Computed values

Compound & Space group & Theory & Result \\
\hline
Co2 Ge1 Ni2 Si1 & P4/mmm, no. 123 & PBEsol+DMFT & largest long-lived d-shell local moment in the paramagnetic state 0.257 μ_B; largest instantaneous d-electron local moment 1.400 μ_B; quasiparticle mass renormalisation 1.470 \\
RbKNaP (rubidium potassium sodium phosphide) & P6$_3$mc, no. 186 & LDA & hole effective mass m$_h$* harmonically averaged over directions 1.001 m0 \\